Crystal & Case & Method & Remark & ICOHP before modification, averaged over the intact back bonds between Co and lifted surface Si bound to 3 added H [eV] & Average ICOHP of the intact Si–Co back bonds after modification for a lifted surface Si atom bonded to 3 added H [eV] \\
\hline
initially bare CoSi2(111), ending in a Si-Co-Si trilayer, after adsorbing 24.6 H per nm² & 1.10 nm² surface cell & r2SCAN+rVV10 & a rebuilt layer, which a real surface needn't reach; from a provisional projection & -2.45 & -1.76 \\